Computed values

Hf replacing Ga, plus added H, near the interface of an amorphous HfO2 layer on amorphous InGa3Zn2O8, 2.8 Å into the amorphous InGa3Zn2O8 from interface 1; DFT (r2SCAN) (remark: one site in one model; includes a wider rearrangement of the stack; not checked against measurements); binding energy (positive if bound) relative to interstitial H 4.9 Å into the amorphous InGa3Zn2O8 (Fermi level at the VBM of amorphous InGa3Zn2O8) 0.18 eV; binding energy (positive if bound) relative to interstitial H 4.9 Å into the amorphous InGa3Zn2O8 (Fermi level at mid-gap of amorphous InGa3Zn2O8) 0.18 eV; binding energy (positive if bound) relative to interstitial H 4.9 Å into the amorphous InGa3Zn2O8 (Fermi level at the CBM of amorphous InGa3Zn2O8) 0.18 eV